First-principles data

At the HSEsol level, Ga2B2As3Sb (R3m) shows a volume per atom of 18.8 Å³/atom.